Task: estimate the r²SCAN on a learned potential's paths result for Se interstitial migration in W$_4$Hf$_9$Se (P6$_3$/mmc) (path: the easiest that leads in all three directions).
Answer: activation energy for migration in all three dimensions 2.73 eV

Q: What does r²SCAN on a learned potential's paths give for Sc interstitial migration in CoSc$_2$Si$_2$ (C2/m) (path: the easiest that leads in all three directions)?
A: The activation energy for migration in all three dimensions is 3.74 eV.